PbGeTi2O6 (I4mm)
functional: HSE
remark: doubtful: it includes the strain energy of another functional's geometry
PbTiO3–GeTiO3 mixing energy (P4mm endmembers as reference): -23.25 meV per atom